Calculated properties

[r2SCAN meta-GGA] tetragonal Ni₂Ir₂GeSi (No. 99): E_f = -0.31 eV atom⁻¹